PBEsol gives a substitutional As impurity at the N site (AsN) (next to 4 Hf and 2 Ti) in tetragonal HfTiN<sub>2</sub> [P4/mmm, #123] (5% As doping) an a-axis lattice constant of 3.144 Å, a c lattice constant of 4.395 Å, an avg. dopant–NN distance (6 neighbors) of 2.405 Å and a relative change in volume per atom of 3.772 %.
PET-OMAD-S+D3(BJ) (machine-learned potential) gives an isolated sheet of monoclinic BiSb<sub>3</sub>Se<sub>4</sub>Te<sub>2</sub> [Pm, #6] (layer number N = 1) a cleavage energy of 0.7 J/m^2.
r2SCAN+rVV10 predicts that an isolated sheet of α-stannous oxide [P4/nmm, #129] (N = 3 layers) has an electron affinity (EA) of 3.9 eV. Experimentally, SnO (P4/nmm) has an electron affinity of 3.8 eV (printed film about 4 nm thick, UPS).
PBE+D3(BJ) gives ZrSnSe4 [P2/m] a formation enthalpy of -0.8 eV atom⁻¹.
PBE gives a (10-10) slab of trigonal Pb<sub>2</sub>SnSeTe<sub>2</sub> [P-3m1, #164] (thickness t = 11.8 Å) an average nearest-neighbor distance of 3.015 Å, a vertical distance between the film's topmost and bottommost nuclei of 10.58 Å and a separation of the closest pair of atoms of 2.898 Å.
LAK gives a (11-20) slab of trigonal Cd<sub>2</sub>SSe [P3m1, #156] (thickness t = 4.2 Å) (remark: doubtful: it includes the strain energy of another functional's geometry) a surface formation energy of 0.4 J/m^2.
r2SCAN predicts that a neutral Pt self-interstitial (Pt<sub>i</sub>) in orthorhombic platinum digermanide [Pnnm, #58] (24 atoms per supercell) has a largest atomic shift in the host crystal of 0.569 Å.
SevenNet-0 (machine-learned potential) gives a neutral Ga-on-In antisite in InGaAl2N4 [P-42m] (32-atom cell, from the pure elements) a formation energy of -1.5 eV.
PBE predicts that the (10-10) surface of MgZnO2 [R-3m] (5.3 Å film) has an electron affinity (EA) of 3.8 eV.
LDA gives a (110) slab of cubic gallium(III) antimonide (thickness t = 4.4 Å) an E<sub>vac</sub> − E<sub>VBM</sub> of 5.1 eV. In the lab, the (110) surface of GaSb (F-43m) shows an ionisation energy of 4.76 eV (single crystal, (110) face, photoelectric threshold).
PET-OMat-S (machine-learned potential) gives orthorhombic CoNiGeSi [Pmm2, #25] (remark: doubtful: it relaxed to a cell whose proportions differ from the given one's by over 8%) a cell volume per atom of 12 Å³ per atom.
HSEsol gives an isolated sheet of Cr<sub>2</sub>BrCl<sub>5</sub> (remark: doubtful: it includes the strain energy of another functional's geometry) an alloy formation energy referenced to the corresponding CrBr<sub>3</sub> and CrCl<sub>3</sub> sheets of 2.364 meV/atom.
PBEsol predicts that a (010) slab of orthorhombic Ta<sub>2</sub>S<sub>5</sub> [Pmmn, #59] (thickness t = 14.6 Å) has a work function φ of 5.4 eV.
LDA gives a neutral Ge vacancy (VGe) (next to 4 Ge) in monoclinic Ge<sub>2</sub>Si<sub>3</sub> [Cm, #8] (30-atom supercell, Si-rich conditions) (remark: doubtful: it includes the strain energy of another functional's geometry) a formation energy of 3.2 eV.
PBE gives a slab cut parallel to the (110) plane of MnZnS<sub>2</sub> (t<sub>film</sub> ≈ 7 Å, surface ∥ parent {100}_cubic, outermost Mn → Mg) a mean density of states in a window of roughly ±0.2 eV centred on E<sub>F</sub> of 0.081 states/eV per atom, a spin polarization near the Fermi level of 63.37 % and a max. atomic spin moment m<sub>s</sub> of 4.544 Bohr magnetons.
rev-vdW-DF2 predicts that an isolated sheet of monoclinic Sn<sub>3</sub>Ge<sub>5</sub>S<sub>3</sub>Se<sub>5</sub> [Pm, #6] (layer number N = 1) has a cleavage energy of 0.5 J/m^2.
SevenNet-0+D3(BJ) (machine-learned potential) predicts that Bi2ScSbSe2Te4 [Pm] has a lowest ω<sub>opt</sub>(Γ) (< 0 if imaginary) of 31.41 cm⁻¹.
LDA predicts that a (100) slab of orthorhombic Au<sub>3</sub>In [Pmmn, #59] (thickness t = 9.4 Å) has an average nearest-neighbor distance of 2.883 Å, a vertical distance between the film's topmost and bottommost nuclei of 7.424 Å and a separation of the closest pair of atoms of 2.865 Å.
PBEsol predicts that orthorhombic Hf<sub>3</sub>Zr<sub>2</sub>N<sub>5</sub> [Immm, #71] has a Debye temperature from elastic constants of 559.8 K.
PBEsol predicts that a (010) slab of orthorhombic InSc<sub>2</sub>N<sub>3</sub> [Immm, #71] (thickness t = 9.1 Å) has an electron affinity (EA) of 3.0 eV.
r2SCAN predicts that CaC2-type barium dioxide has a computed minimum direct band gap of 2.743 eV.
PBE gives CdHgZn2S4 [Cm] an average electron effective mass of 0.13 m_e.
WC gives a slab cut parallel to the (100) plane of vanadium(IV) oxide (around 11 angstroms thick, outermost oxygen swapped out for selenium) a mean density of states in a window of roughly ±0.2 eV centred on E<sub>F</sub> of 0.468 states/eV per atom, a spin polarization near the Fermi level of 80.35 % and a max. atomic spin moment m<sub>s</sub> of 1.306 Bohr magnetons.
HSE06@PBE gives a (100) slab of orthorhombic hafnium dioxide [Pca2<sub>1</sub>, #29] (thickness t = 7.8 Å) (remark: doubtful: a label or description may not fit the structure that was computed) an E<sub>vac</sub> − E<sub>VBM</sub> of 8.5 eV.
SevenNet-0+D3(BJ) (machine-learned potential) predicts that a neutral Te antisite on the Sb site (TeSb) in a sheet of antimony tritelluride (35-atom supercell, Te-rich conditions) has a formation energy of 0.3 eV.
PBEsol gives a (110) slab of B2 CoGa (thickness t = 8.1 Å) (remark: doubtful: it includes the strain energy of another functional's geometry) a surface formation energy of 1.8 J/m^2.
PBE+D3(BJ) gives a sheet of Bi3SbTe6 [Cm] (1 layer) a cleavage energy of 0.5 J/m^2.
LDA predicts that a (100) slab of orthorhombic BaBiO<sub>2</sub>Cl [Cmcm, #63] (thickness t = 8.7 Å) has an average nearest-neighbor distance of 2.395 Å, a vertical distance between the film's topmost and bottommost nuclei of 8.547 Å and a separation of the closest pair of atoms of 2.063 Å.
revPBE predicts that a (110) slab of CsCl-type LiAg [Pm-3m, #221] (thickness t = 11.2 Å) (remark: doubtful: it includes the strain energy of another functional's geometry) has a surface formation energy of 0.5 J/m^2.
PBE gives a (101) slab of tetragonal bismuth oxytelluride [I4/mmm, #139] (thickness t = 3.8 Å) a surface formation energy of 0.4 J/m^2.
PBEsol predicts that rhombohedral Bi1 Fe2 O6 Ti1 [R3] (remark: not the ground state) has a cell volume per atom of 12 Å³ per atom.
MACE-MPA-0+D3(BJ) (machine-learned potential) gives BaSr4O5 [Immm] an incompressibility of 87 GPa.